formula & symmetry & case & functional & remark & result \\
\hline
diamond cubic Si & Fd-3m & C_i–N_Si pair, M_tot = 0 μ_B at q = +1, M_tot = 1 μ_B at q = 0 & r2SCAN & such energies were too low in their lab check & vertical emission energy for radiative capture of an electron by the defect in charge state +1 0.45 eV; vertical absorption energy for exciting a valence band electron to the defect at charge +1 0.32 eV \\
the reactant complex of the gas-phase abstraction MoHCp(CO)3 + NH2 → MoCp(CO)3 + NH3 & - & doublet & ωB97M-V//ωB97X-D3(BJ) & not checked against measurements & enthalpy at 298 K with respect to the infinitely separated reactants -11.1 kJ/mol \\
Pt2Al3 & P-3m1 & free-standing (10-10) slab, 0.8 nm thick,, 7-layer slab, Al-terminated on both sides & r2SCAN & - & geometry-optimised interlayer separation (layers 1 and 2 from the top) 1.204 Å; geometry-optimised interlayer separation (layers 2 and 3 from the top) 1.201 Å; geometry-optimised interlayer separation (layers 3 and 4 from the top) 1.195 Å \\
dissociation of adsorbed CH3OH into adsorbed CH3O and H on O-precovered Ir(111) (9.7 O atoms per nm²) & - & 1.03 nm² surface supercell & optB88-vdW//rev-vdW-DF2 & the same calculation in rev-vdW-DF2 missed its lab check on clean surfaces' barriers; the layer rearranges into a higher form than its reference, and a lower one may exist; the barrier may be too high, as the path starts above the reactants' lowest state; the search may have missed a lower arrangement of the layer & forward activation barrier from the adsorbed reactant 1.41 eV; activation barrier for the back reaction starting from separately adsorbed products 0.34 eV \\
C & Fd-3m & Mg on C's site next to a vacancy of C, net spin 3 μB at charge -1 and 2 μB at charge -2 & HISS & the spin is unsure; such values missed their lab check & relaxation energy in charge state -1, from the equilibrium geometry of charge state -2 0.21 eV; Huang-Rhys parameter for charge state -1, from the relaxed geometry of charge state -2 3.3; ħω_eff, charge state q = -1, along the -1/-2 configuration coordinate 62 meV; relaxation energy in charge state -2, from the equilibrium geometry of charge state -1 0.19 eV; Huang-Rhys parameter for charge state -2, from the relaxed geometry of charge state -1 3.0; ħω_eff, charge state q = -2, along the -1/-2 configuration coordinate 62 meV \\
Mo & Im-3m & random substitution of molybdenum by germanium, concentration of 3.0 per 100 host sites & PBEsol & - & Fermi-level DOS per atom 0.56 states/(eV atom) \\
tetragonal PbTiO3 & P4mm & Pt on Ti's site, with the pure elements as reservoirs & HSE06 & a hybrid suits this metal reservoir poorly; not checked against measurements & formation energy (E_F = E_g/2) 9.24 eV; thermodynamically stable charge state at E_F = E_VBM + E_g/2 0.00 e; defect formation energy of the +1 charge state for E_F at the valence band edge 9.03 eV; defect formation energy of the 0 charge state for E_F at the valence band edge 9.24 eV; defect formation energy of the -2 charge state for E_F at the valence band edge 12.55 eV; defect formation energy of the -4 charge state for E_F at the valence band edge 16.86 eV \\
Al(N(CH3)2)2Br adsorbed on Al-terminated D023-ZrAl3(110) & - & - & rev-vdW-DF2 & this method missed its lab check on binding energies & adsorption Gibbs free energy ΔG_ads(T, p) at T = 200 °C and p = 10 Pa, harmonic approximation -1.44 eV; adsorption Gibbs free energy ΔG_ads(T, p) at T = 300 °C and p = 10 Pa, harmonic approximation -1.12 eV; adsorption Gibbs free energy ΔG_ads(T, p) at T = 400 °C and p = 10 Pa, harmonic approximation -0.80 eV \\